| Formula | Space group | System | Theory | Remark | Result |
|---|---|---|---|---|---|
| pristine Co(0001) | - | reaction [C5H7O2]* + CoCp2 → C5H5* + [C5H7O2]Co(C5H5)* (CoCp2 = bis(cyclopentadienyl)cobalt) at a full inhibitor layer of acetylacetone (enol) (bound by Hacac → C5H7O2* + ½ H2; 2.7 per nm²), A = 1.47 nm², P = 10 Pa | transition-state theory on optB88-vdW//r²SCAN+rVV10 | not checked against measurements; a structure isn't fully relaxed; from a constrained structure, not a true saddle; the final products' energy is unknown; with estimated vibrations | log10 of the net rate per site in s⁻¹ at 150 °C, for this reaction in the absence of competing ones -35.2; log10 of the net rate per site in s⁻¹ at 250 °C, for this reaction in the absence of competing ones -28.7; log10 of the net rate per site in s⁻¹ at 350 °C, for this reaction in the absence of competing ones -24.3 |
| (-131)-oriented twin boundary within monoclinic HfO2 | - | - | r²SCAN | not checked against measurements | grain boundary formation energy 1.356 J m⁻²; grain boundary expansion (excess volume per unit area) 0.22 Å |
| Ni_2 cluster on α-Al2O3(0001) hydroxylated with 15.3 bridging OH per nm² | - | no reaction with the surface | HSE06+D3(BJ)//r²SCAN+rVV10 | the same calculation in r2SCAN+rVV10 missed its lab check; may include a change of the surface itself | energy of the heaped or upright form less the flat-lying form -0.19 eV |
| β-Si3N4(0001) with 6.0 NH2 and 6.0 NH per nm² | - | band of the scissor of NH2 bonded to Si (6 modes per cell) at the reacting site after the step N-H* + MoF6 → N-MoF5* + HF, 1.5 nm² cell | PBEsol | not checked against measurements; the product may have lower forms | infrared intensity per cell for polarization perpendicular to the surface 150 km/mol |
| amorphous mixed oxide of indium, gallium and zinc in the atomic proportions 3:1:2 | - | In atom (neighbours O at 2.08, 2.16, 2.16 and 2.29 Å; H at 1.79 Å; nearest metal In at 2.99 Å; 1.79 Å from the defect) at interstitial H (charge -1; as H on metal; nearest metals In at 1.8 Å, In at 2.1 Å, Zn at 2.6 Å, Ga at 3.1 Å and In at 3.2 Å) | r²SCAN | not checked against measurements; a learned potential made the glass; usually not the lowest form at this charge; without the cell's charged background, about 0.2 eV higher per unit of positive charge; with the core hole its sign may differ | In 1s binding energy shift in the initial-state approximation, relative to the In mean in the pristine film 0.25 eV; initial-state ΔBE(In 1s) vs. the same atom without the defect -0.41 eV |
| amorphous InGaZnO4 of low density (4.75 g/cm³) | - | In atom (with a share of the trapped electrons; neighbours O at 2.15, 2.27 and 2.28 Å; nearest metal In at 3.06 Å; 2.64 Å from the defect) at interstitial H (charge -1; as a hydroxyl; nearest metals Ga at 2.3 Å, Zn at 2.4 Å, In at 2.6 Å, Zn at 2.9 Å and In at 3.0 Å) | r²SCAN ΔSCF | not checked against measurements; a learned potential made the glass; metals trap two of the electrons, and in HSE06 such forms are almost never as stable as charge +1; without the cell's charged background, about 0.2 eV higher per unit of positive charge | indium 3d core-level binding energy minus its mean value in the film without defects -0.61 eV |
| α-quartz silicon(IV) oxide | P3221, #154 | F_O–Ge_Si pair, charge 0, spin 1/2, about C1 symmetry, nucleus: O with 1 Si at 1.60 Å and 1 Ge at 1.75 Å, 1.75 Å from the atom with the most spin | HSE06 | - | oxygen-17 hyperfine interaction tensor eigenvalue closest to zero -60.9 MHz; principal component of A(¹⁷O) with the second-largest magnitude -61.5 MHz; ¹⁷O principal hyperfine coupling constant (largest in magnitude) -114 MHz; core spin-polarisation contribution to A_iso(¹⁷O) 12.8 MHz |
| dissociation of adsorbed Al(C2H5)Br2 into adsorbed AlBr2 and C2H5 on the Al-terminated Al3Ti(110) surface | - | - | r²SCAN+rVV10//rev-vdW-DF2 | the same calculation in rev-vdW-DF2 missed its lab check | ETS − EIS, with the adsorbed reactant as initial state 0.33 eV; Ea,app (from the gas-phase reactant) -1.68 eV |
| clean monoclinic ZrO2(-111) slab | - | surface Zr atom (bonded to 6 O, and to Br of the adsorbate; 1.3 Å below the adsorbate-free surface's top heavy atom) beside reacted HBr (split into Br (on Zr) and H (on O)), 0.75 nm⁻² coverage | HSE06 ΔSCF on r²SCAN+rVV10 geometries | its lab check passed, but had no case like this; its calibration, in a metal, may not carry over; other products may be lower; less sure for a transition metal in a compound | Zr 3d5/2 core ionization energy (relative to the vacuum level of the surface with no adsorbate, calibrated using one experimental peak) 186.78 eV |
| gas-phase ion-pair formation e⁻ + AlF3(py) → AlF2(py)⁺ + F⁻ + e⁻ | - | py: pyridine | B2GP-PLYP-D3(BJ)//ωB97X-D3(BJ) | not checked against measurements | minimum energy thermochemically required for the reaction at 0 K 9.29 eV |
| pristine Ru(0001) | - | reaction Hf(MeCp)2Me(OMe) → C14H19HfO* + H* (by C-H scission; Hf(MeCp)2Me(OMe) = methoxo(methyl)bis(methylcyclopentadienyl)hafnium) at a full inhibitor layer of acetic acid (bound by AcOH → C2H3O2* + ½ H2; 7.6 per nm²), less one molecule per cell,, simulation cell cross-section 1.57 nm² | r²SCAN+rVV10 | - | net Bader charge of the reacting Ru atom at the TS 0.07 e; net Bader charge of the reacting C atom at the TS -0.05 e; net Bader charge of the reacting H atom at the TS -0.16 e |
| splitting of surface-bound MoO(NH)Cl into surface-bound MoO(NH) and one chlorine adatom on the (001) face of beta-Mo2N terminated by molybdenum and nitrogen | - | - | harmonic transition-state theory on rev-vdW-DF2 | this method missed its lab check on barriers; the program warned about an electronic state | log₁₀ of the forward rate constant kf (s⁻¹) at 200 °C 9.5; log₁₀ of the forward rate constant kf (s⁻¹) at 300 °C 10.1; log₁₀ of the forward rate constant kf (s⁻¹) at 400 °C 10.6; log10 kb (s⁻¹ per site, unit coverages) at 300 °C 5.8 |
| a-TiO2 | - | reaction Ti-O + NH3 → Ti-NH2 + H-O of one molecule with one Ti-O bond, one typical bond, r = 1.92 Å, θ(Ti–O–Ti) = 97°/155° to it, nearest neighbors of attacked Ti: 6 O, of leaving O: 3 Ti | r²SCAN+rVV10 | this method missed its lab check on reaction energies; a learned potential made the glass; other bonds change too; the search is unsure in glasses with a metal; the attacked bond doesn't fully break | reaction energy ΔE referenced to the isolated molecule and the bare glass, negative if favorable 1.11 eV |
| Si(100)-(2×1) with two H per dimer, one on each dimer atom | - | reaction Si-H* + RuCpEt(CO)2 → Si-Ru(C5H5)(CO)2* + C2H6 (RuCpEt(CO)2 = dicarbonyl(cyclopentadienyl)(ethyl)ruthenium), A = 1.18 nm², P = 10 Pa | transition-state theory on HSE06-D3(BJ)//r²SCAN+rVV10 | r2SCAN+rVV10 missed its lab check on sticking probabilities; a lower path may exist; with estimated vibrations | log10 of the forward rate constant from the adsorbed state (s⁻¹) at 250 °C -5.4 |
| amorphous mixed oxide of indium, gallium and zinc in the atomic proportions 1:4:1 | - | In atom (neighbours O at 2.15, 2.17, 2.18, 2.19 and 2.20 Å; nearest metal Ga at 3.06 Å; 4.1 Å from the defect) at an O vacancy (charge +1; the missing O was bonded to 1 In and 2 Ga; nearest metals In at 1.6 Å, Ga at 2.6 Å, Ga at 3.1 Å, Zn at 3.3 Å and Ga at 3.4 Å) | HSE06 on r²SCAN geometries | not checked against measurements; a learned potential made the glass; this method's Ga and In couplings were 30 to 70% too small in two measured radicals; the isotropic part lacks core polarization; this form is never the stable one in HSE06 | isotropic hyperfine constant A_iso of ¹¹⁵In 109 MHz; A_min(¹¹⁵In) (hyperfine principal value of smallest magnitude) 108 MHz; ¹¹⁵In A-tensor principal value (middle by absolute value) 109 MHz; A_max(¹¹⁵In) (hyperfine principal value of largest magnitude) 110 MHz |
| pair of neutral Pt and Au atoms in vacuum | - | lowest unrestricted SCF solution located | scalar-relativistic Hartree-Fock | unlike r2SCAN's | difference between the numbers of majority- and minority-spin electrons at 1.2 Å 5; difference between the numbers of majority- and minority-spin electrons at 1.3 Å 5 |
| surface step cyclo[C(CH2CH3)(SiCl)CHCHCHCH]* → cyclo[C(CH2CH3)(Si)CHCHCHCH]* + Cl* on the Ru/Si-terminated CsCl-type RuSi(110) surface | - | - | optB88-vdW//rev-vdW-DF2 | not checked against measurements | reaction energy for separately adsorbed reactants and products 0.74 eV |
| gas-phase ligand-exchange reaction Co(CH2CHCH2)(CO)3 + Al(CH3)2Cl → CoCl(CO)3 + Al(CH2CHCH2)(CH3)2 | - | - | r²SCAN-D4//ωB97X-D3(BJ) | not checked against measurements | heat of reaction ΔH at 298 K 147.6 kJ/mol |
| TiCl4 bound to hydroxylated bixbyite-phase In2O3(111), areal density of bridging OH 3.4/nm² | - | undissociated, 0.56 molecules/nm² | RPBE-D3//r²SCAN+rVV10 | not checked against measurements; a bond of the surface opens | adsorption energy E_ads (negative = exothermic) -1.98 eV |
| O vacancy near the interface of SiO2 on Si0.75Ge0.25(001) strained to Si | - | 2.0 Å into the amorphous SiO2 from interface 1, total charge 0, reaction: Si-Si + H2 → Si-H + H-Si | r²SCAN | one path at one site in one model; may include a change elsewhere in the stack; the reactants have a lower arrangement; only H's modes are counted; not checked against measurements | zero-point energy contribution to the forward reaction barrier for hydrogen (¹H) -0.020 eV; ZPE(TS) − ZPE(initial state), D isotope -0.014 eV; ΔE_ZPE,rev (H) -0.105 eV; zero-point energy correction to the reverse barrier for deuterium -0.074 eV; ΔZPE of reaction for H 0.084 eV; reaction ZPE change, products minus reactants, with D 0.060 eV |
| a free-standing (100) film of 6 cation layers cut from polar orthorhombic (Pca21) ZrO2 | - | polar axis c, 1×2 cell, bare, doped with 1 Al for Zr and 1 interstitial H per 51 Å² cell, dopants in the outermost cation layer | r²SCAN+rVV10 | not checked against measurements; the doped film is only metastable | average effective coordination number of Al 3.9; mean Al bond distance 1.773 Å; average net Bader charge per Al atom 2.47 e; closest Al···H contact distance 3.82 Å; average change in bond vectors far from the dopants 0.02 Å |
| cubic yttrium sesquioxide | Ia-3, #206 | H_i center, charge state -1 | r²SCAN | such values missed their lab check, which had only other elements | Y 3d core-electron binding energy shift ΔCEBE referenced to defect-free bulk (initial-state model, mean of 4 atoms at a distance of 2.3 Å from the defect centre) -0.23 eV; Y 3d core-electron binding energy shift ΔCEBE referenced to defect-free bulk (initial-state model, mean of 3 atoms at a distance of 4.4 Å from the defect centre) -0.34 eV |
| SiClOCH(CH2N(CH3)2)(CH3)(ad) → dmap(ad) + SiCl(ad) on the Ni/Si termination of NiSi(111) | - | dmap: 1-dimethylamino-2-propoxide | rev-vdW-DF2 | not checked against measurements | reaction energy for separately adsorbed reactants and products -0.53 eV |
| reactant complex of the gas-phase reaction HfCp2Cl2 + SiF(OH)(OSiH3)2 → Hf(OSiF(OSiH3)2)CpCl2 + CpH | - | singlet; second reactant: a molecular model of a silanol beside a fluoride; surface modeled: silica | PW6B95-D3(BJ)//ωB97X-D3(BJ) | not checked against measurements | ΔH(298 K) relative to separated reactants -44.5 kJ/mol |